Simulation summary

Crystal; Space group; Functional; Remark; Formation enthalpy [eV per atom]
Ti2Si3C3Sn2; P3m1, no. 156; LDA; doubtful: it includes the strain energy of another functional's geometry; 0.34